{"compound": "Si(100)-(2×1), with one Br on each dimer atom", "system": "one impact of a neutral 25 eV Ar atom, incident along the normal, aimed at a point 0.1 Å from the highest Si atom, on a line that passes 0.77 Å from Br 2.1 Å above the top and 0.10 Å from Si at the top, slab at 0 K, depths below the host's highest atom, negative above it", "method": "r²SCAN molecular dynamics", "remark": "one trajectory, not a mean", "ΔPE at 150.3 fs [eV]": 11.54, "ΔPE at 570.3 fs [eV]": 9.62}
{"compound": "bare wurtzite ZnO(10-10)", "system": "ordered monolayer of the phosphonic acid C18H39O3P (R-PO(OH)2 → RPO3H* + H*, R = octadecyl, H* on a surface anion), 2.39 molecules per nm², 2 per cell", "method": "rev-vdW-DF2", "remark": "this kind of calculation missed its lab check; protons moved, so the layer isn't quite the equation's product", "monolayer thickness (top atom of the uncoated surface to top atom of the molecules, excluding H) [angstrom]": 13.3}
{"compound": "alpha-quartz SiO2", "system": "S-As pair (S_O–As_Si), charge +1, atom: As with 3 O at 1.69 to 1.70 Å and 1 S at 2.10 Å, part of the defect", "method": "PBEsol ΔSCF on r²SCAN geometries", "remark": "such values missed their lab check", "As 3d core-level binding energy shift relative to substitutional As on the Si site in charge state +1 [eV]": -0.67}
{"compound": "Pca2_1 Hf0.5Zr0.5O2 (100) slab in vacuum (12 cation layers)", "system": "polar axis c, Hf and Zr in alternate planes, bare", "method": "r²SCAN+rVV10", "remark": "not checked against measurements", "mean QTAIM charge of the cations in cation plane 1 from the surface at the positive end of the polarization [e]": 2.59, "mean QTAIM charge of the cations in cation plane 2 from the surface at the positive end of the polarization [e]": 2.66, "mean QTAIM charge of the cations in cation plane 3 from the surface at the positive end of the polarization [e]": 2.67, "mean QTAIM charge of the cations in cation plane 4 from the surface at the positive end of the polarization [e]": 2.67, "mean QTAIM charge of the cations in cation plane 5 from the surface at the positive end of the polarization [e]": 2.67, "mean QTAIM charge of the cations in cation plane 6 from the surface at the positive end of the polarization [e]": 2.67}
{"compound": "nickel silicide Ni3Si", "space_group": "Pm-3m, No. 221", "system": "stoichiometric crystal", "method": "PBEsol + transition-state theory with r²SCAN vibrations", "remark": "the same calculation in r2SCAN missed its lab check on diffusion in compounds", "Ea(Df.u., 300 °C) for net transport of whole formula units, non-tracer [eV]": 3.67, "lg(D/(cm²/s)) for net, non-tracer transport of entire formula units, T = 100 °C": -48.9, "lg(D/(cm²/s)) for net, non-tracer transport of entire formula units, T = 300 °C": -31.6, "lg(D/(cm²/s)) for net, non-tracer transport of entire formula units, T = 400 °C": -26.8}
{"compound": "Hf0.5Zr0.5O2 in the polar orthorhombic Pca2_1 structure with Y replacing 3.12% and Gd replacing 3.12% of the cations, charge-balanced by vacancies on 1.56% of the O sites", "system": "stress-free, one quasi-random Hf15Zr15YGdO63 cell, single domain, axis 1 the long one and 3 along the polarization as counted from fluorite", "method": "r2SCAN", "remark": "not checked against measurements", "elastic stiffness coefficient c11 (Voigt notation) [GPa]": 353, "elastic stiffness coefficient c22 (Voigt notation) [GPa]": 381, "elastic stiffness coefficient c33 (Voigt notation) [GPa]": 379, "elastic stiffness coefficient c23 (Voigt notation) [GPa]": 125, "elastic stiffness coefficient c13 (Voigt notation) [GPa]": 107, "elastic stiffness coefficient c12 (Voigt notation) [GPa]": 138}
{"compound": "W self-diffusion along the Σ3 (110) twist grain boundary in bcc W", "method": "RPBE", "remark": "the same calculation in r2SCAN missed its lab check", "[1-12] diffusion activation energy, migration plus any defect formation [eV]": 4.25, "[1-1-1] diffusion activation energy, migration plus any defect formation [eV]": 4.08, "change in diffusion activation energy from bulk to boundary (direction of lowest activation energy) [eV]": -0.80}
{"compound": "the gas-phase reaction BMe2Ph → BMe2 + Ph", "method": "a collision-limit estimate on PBE0-D3(BJ)", "remark": "not checked against measurements", "upper bound on log10(k∞/s⁻¹) at 200 °C": -32.2, "upper bound on log10(k∞/s⁻¹) at 300 °C": -23.1, "upper bound on log10(k∞/s⁻¹) at 400 °C": -16.7}
{"compound": "proton sitting on O at the 180° domain wall parallel to (010) in the polar orthorhombic Pca2₁ phase of Hf0.5Zr0.5O2", "system": "with the tetragonal pattern reversed and the polar layers in register, which is locally Pbca, cations ordered in planes that alternate along c, charge +1, defect at (0.25, 0.25, 0.25) of the non-polar parent's cell, 4-fold O site, one defect per 53 Å² of wall, wall moving with oxygen crossing the cation plane", "method": "r²SCAN on r²SCAN+rVV10 geometries", "remark": "not checked against measurements", "domain-wall propagation barrier in the absence of the defect, at equal wall area [eV]": 0.774}
{"compound": "Ru(PF3)_ad → Ru_ad + PF3_ad on O/Ru(0001) (9.8 preadsorbed O atoms/nm²)", "system": "1.02 nm² cell", "method": "harmonic transition-state theory on optB88-vdW//rev-vdW-DF2", "remark": "the same calculation in rev-vdW-DF2 missed its lab check on clean surfaces' barriers; the barrier may be too high, as the path starts above the reactants' lowest state; the saddle has no imaginary mode on a rigid slab", "log10 of the rate constant of the forward reaction in s⁻¹ at 200 °C": -1.0, "log10 of the rate constant of the forward reaction in s⁻¹ at 300 °C": 1.3, "log10 of the rate constant of the forward reaction in s⁻¹ at 400 °C": 2.9}
{"compound": "dissociative electron attachment to gas-phase ReH3 yielding ReH2⁻ + H", "method": "r²SCAN-D4//ωB97X-D3(BJ)", "remark": "not checked against measurements; a ground state's spin is unsure", "Eth (thermochemical, 0 K) [eV]": 1.55}
{"compound": "fluorinated m-HfO2(-111) at a coverage of 18.3 F atoms nm⁻²", "system": "F atom (bonded to C; one of 6 alike) of intact adsorbed hexafluoroacetylacetone (enol), coverage 0.76 per nm²", "method": "r²SCAN ΔSCF on r²SCAN+rVV10 geometries", "remark": "not checked against measurements; the surface is metastable, as it has a lower form; a bond of the surface opens", "F 1s core-level shift vs. C-bonded F lying 1.34 Å from its non-hydrogen neighbour in gaseous Hhfac [eV]": -0.14, "initial-state part of the F 1s shift (relative to F bonded to C in gaseous Hhfac, 1.34 Å from its heavy neighbour) [eV]": 0.69, "final-state (screening) part of the F 1s shift (relative to F bonded to C in gaseous Hhfac, 1.34 Å from its heavy neighbour) [eV]": -0.83}
{"compound": "wurtzite Al0.75Sc0.25N with Si on 18.8% of the cation sites and compensating vacancies on 6.25% of the cation sites", "system": "stress-free, one quasi-random Al24Sc12Si9N48 cell", "method": "r²SCAN+rVV10", "remark": "this method missed its lab check", "thickness-mode electromechanical coupling coefficient kt² [%]": 19.9}
{"compound": "gas-phase dissociative electron attachment e⁻ + ZnH(NMe2) → ZnH + NMe2⁻", "method": "PBE0-D3(BJ)//ωB97X-D3(BJ)", "remark": "not checked against measurements", "Eth (thermochemical, 0 K) [eV]": 2.40}
{"compound": "a-In-Ga-O (cation ratio In:Ga = 1:2)", "system": "Ga atom (bonded to 5 O at 1.80 to 2.34 Å), defect-free, quenched sample 2", "method": "HSE06 on r²SCAN geometries", "remark": "such values missed their lab check; a learned potential made the glass; the sign means little, as η is near 1", "quadrupole interaction constant C_Q of the ⁷¹Ga nucleus [MHz]": -24.6}
{"compound": "an isolated pair of neutral O and Ta atoms", "system": "lowest electronic state found, spin-unrestricted", "method": "scalar-relativistic r²SCAN", "S² expectation value at an internuclear distance of 0.5 Å": 0.75, "S² expectation value at an internuclear distance of 0.6 Å": 0.76, "S² expectation value at an internuclear distance of 0.7 Å": 0.76, "S² expectation value at an internuclear distance of 0.8 Å": 1.76, "S² expectation value at an internuclear distance of 0.9 Å": 3.76, "S² expectation value at an internuclear distance of 1 Å": 3.76}
{"compound": "c-In2O3", "system": "Ni-for-In substitution (Ni_In), charge -1, spin 1, on the In site with 6 O at a mean 2.18 Å, about S6 symmetry, nucleus: In with 6 O at 2.15 to 2.23 Å, 3.3 Å from the atom with the most spin, mean of 6 alike", "method": "PBEsol on HSE06 geometries", "remark": "the isotropic part lacks core polarization", "¹¹⁵In isotropic hyperfine constant [MHz]": -57.5, "anisotropic ¹¹⁵In hyperfine interaction constant b (A∥ = a + 2b) [MHz]": -0.40}
{"compound": "O–Co pair (neutral atoms, isolated)", "system": "lowest electronic state found, head-on collision, by centre-of-mass energy", "method": "scalar-relativistic LDA", "remark": "not checked against measurements", "apsis of the collision at 1000 eV [angstrom]": 0.3785, "apsis of the collision at 3000 eV [angstrom]": 0.236}
{"compound": "gas-phase dissociation Si(CH2SiMe3)F3 → SiF3 + CH2SiMe3", "method": "PBE0-D3(BJ)//ωB97X-D3(BJ)", "remark": "not checked against measurements", "dissociation energy at 0 K [eV]": 4.28}
{"compound": "otherwise H-covered Si(001)-2×1, with one Sb atom in the nearest like top site that isn't bonded to the site", "system": "reaction Cl* + H* → HCl(g) (recombinative desorption) at neighbouring atoms of two dimers in one row (Si-Cl and Si-H), no H on Sb, 2.36 nm² cell", "method": "r²SCAN+rVV10", "remark": "this method missed its lab check on barriers", "activation energy [eV]": 2.99, "reverse reaction barrier relative to the adsorbed product state [eV]": 0.00, "overall activation energy, largest rise from any state to a later one, with desorption included [eV]": 3.17}
{"compound": "Si-N bond scission by aqueous H3PO4 in Si(NH2)2F-NHSiH3 (a model cluster for Si3N4)", "system": "6 further explicit waters, etchant at 1 mol/L, associative path", "method": "LC-ωPBE-D3(BJ)/SMD//B3LYP-D4", "remark": "this method missed its lab check; probably overstates the barrier, as another protonated group would leave first; ωB97M-V's Si-N barriers are far below those from measured etch rates", "Gibbs energy of activation at 25 °C taken as the largest increase from the reactants or any preceding minimum [kJ/mol]": 39.4, "common logarithm of the transition-state theory (TST) rate per bond per second in 1 molar etchant at 25 °C": 5.9}
{"compound": "subsurface interstitial B under the Si-terminated tetragonal MoSi2(112) surface", "system": "1.2 B atoms/nm², most stable site 2.15 to 4.3 Å deep", "method": "BEEF-vdW on rescaled rev-vdW-DF2 geometries", "remark": "the same calculation in rev-vdW-DF2 missed its lab check on pure metals", "absorption energy of B relative to BH3(g) − 3/2 H2(g) (negative = exothermic) [eV]": -0.20, "relative energy vs. surface B [eV]": -0.45}
{"compound": "gas-phase reaction SnI4 + HF → SnFI3 + HI", "method": "PBE0-D3(BJ)", "remark": "not checked against measurements", "reaction enthalpy ΔHr at T = 298 K [kJ/mol]": 63.2, "entropy change of the reaction at 298 K and 1 bar [J/(mol K)]": 23}
{"compound": "amorphous InGaZnO4 cooled from the melt at 270 K/ps", "system": "O atom (bonded to 1 In and 2 Ga; 3.44 Å from the defect) at interstitial H (charge -1; as a hydroxyl; nearest metals Ga at 2.5 Å, Ga at 2.6 Å, Zn at 2.6 Å, In at 2.7 Å and Ga at 2.8 Å)", "method": "r2SCAN", "remark": "such values missed their lab check; a learned potential made the glass; it may ionize in a larger cell; metals trap two of the electrons, and in HSE06 such forms are almost never as stable as charge +1; includes a lasting rearrangement of the glass", "NQCC C_Q for ¹⁷O [MHz]": 4.58, "electric-field-gradient (EFG) asymmetry η": 0.55}